According to DFT-r2SCAN, Co6H in C2/m has a mass per unit volume of 8.72 g/cm3, a cohesive energy of 4.33 eV atom⁻¹ and a D(EF) of 0.615 per eV per atom.
According to r2SCAN+U, CaFeO2Br in C2/m has a mass per unit volume of 4.00 g/cm3 and a formation energy ΔEcp relative to the most competing phases of -16 meV atom⁻¹.
According to DFT-PBE, MgTiOsPt in F-43m has a mass per unit volume of 12.52 g/cm3, a formation energy ΔEcp relative to the most competing phases of 221 meV atom⁻¹, a cohesive energy of 5.74 eV atom⁻¹ and a D(EF) of 0.09 per eV per atom.
According to DFT-r2SCAN, BaNi3O6 in P-31m has a mass per unit volume of 5.30 g/cm3, a formation energy ΔEcp relative to the most competing phases of 19 meV atom⁻¹ and a cohesive energy of 4.80 eV atom⁻¹.
According to DFT-r2SCAN, ScMgPd4Si4 in P4/mmm (no spin) has a mass per unit volume of 6.25 g/cm3, a cohesive energy of 4.75 eV atom⁻¹ and a D(EF) of 0.47 per eV per atom.
At the r2SCAN+rVV10 level, CsSr2Cl5 in I4/mcm shows a mass per unit volume of 3.41 g/cm3 and a cohesive energy of 4.18 eV atom⁻¹.
At the r2SCAN+rVV10 level, Tl3SrBr5 in P41 shows a mass per unit volume of 6.25 g/cm3, a formation energy ΔEcp relative to the most competing phases of 11 meV atom⁻¹ and a cohesive energy of 3.26 eV atom⁻¹.
At the DFT-r2SCAN level, BeBN in Cmcm shows a mass per unit volume of 2.26 g/cm3, a formation energy ΔEcp relative to the most competing phases of 287 meV atom⁻¹, a cohesive energy of 5.62 eV atom⁻¹ and a D(EF) of 0.12 per eV per atom.
According to DFT-r2SCAN, TlBS3 in P21/c has a mass per unit volume of 4.69 g/cm3, a formation energy ΔEcp relative to the most competing phases of 8 meV atom⁻¹ and a cohesive energy of 3.88 eV atom⁻¹.
At the DFT-PBE level, YNiSi3 in Cmmm shows a mass per unit volume of 4.69 g/cm3, a formation energy ΔEcp relative to the most competing phases of -21 meV atom⁻¹, a cohesive energy of 5.22 eV atom⁻¹ and a D(EF) of 0.25 per eV per atom.
According to r2SCAN+rVV10, BaSrOI2 in Ima2 has a mass per unit volume of 4.91 g/cm3, a formation energy ΔEcp relative to the most competing phases of 25 meV atom⁻¹ and a cohesive energy of 4.44 eV atom⁻¹.
At the r2SCAN+rVV10 level, In(OH)2F in Cc shows a mass per unit volume of 4.73 g/cm3 and a cohesive energy of 4.02 eV atom⁻¹.